* NbAlBa2O6 (space group P4/mmm): r²SCAN (remark: doubtful) m_h* (harmonic average over directions) 1.531 mₑ